WTaB$_2$(111) surface in Amm2, #38 was studied in RPBE, where its DFT (RPBE) adsorption energy for O* equals -1.017 eV. Within RPBE, the (110) surface of Pt3SnBi2 in Cmcm (slab: large) is found to have a DFT (RPBE) adsorption energy for O* of 1.19 eV, an adsorption energy of OH calculated with the RPBE functional of 0.05 eV and a difference in adsorption energy (O minus OH) calculated with the RPBE functional of 1.14 eV. Within RPBE, the (11-21) surface of Y3Pd2Ag3 in P-62m is found to have a DFT (RPBE) adsorption energy for O* of -2.13 eV, an adsorption energy of OOH calculated with the RPBE functional of 1.75 eV and a difference in adsorption energy (O minus OOH) calculated with the RPBE functional of -3.88 eV. Within RPBE, GaCo$_5$(11$\bar{2}$) surface in C2/m, #12 is found to have a DFT (RPBE) adsorption energy for O* of -0.009 eV. Within RPBE, PtSbTe(100) surface in P2$_1$3, #198 is found to have a DFT (RPBE) adsorption energy for O* of 1.60 eV, an adsorption energy of CO calculated with the RPBE functional of -0.32 eV and a difference in adsorption energy (O minus CO) calculated with the RPBE functional of 1.92 eV. ZnAgZr in P6$_3$/mmc, #194 was studied in RPBE (remark: −1.93 eV on another face), where its DFT (RPBE) adsorption energy for O* equals -1.65 eV. Within RPBE, the (001) surface of Tb2MgPd2 in P4/mbm (slab: large) is found to have a DFT (RPBE) adsorption energy for O* of -2.87 eV, an adsorption energy of CO calculated with the RPBE functional of -2.31 eV and a difference in adsorption energy (O minus CO) calculated with the RPBE functional of -0.559 eV. The (010) surface of PdTe4 in Pmna was studied in RPBE, where its DFT (RPBE) adsorption energy for O* equals 1.876 eV, its adsorption energy of OOH calculated with the RPBE functional equals 4.35 eV and its difference in adsorption energy (O minus OOH) calculated with the RPBE functional equals -2.47 eV.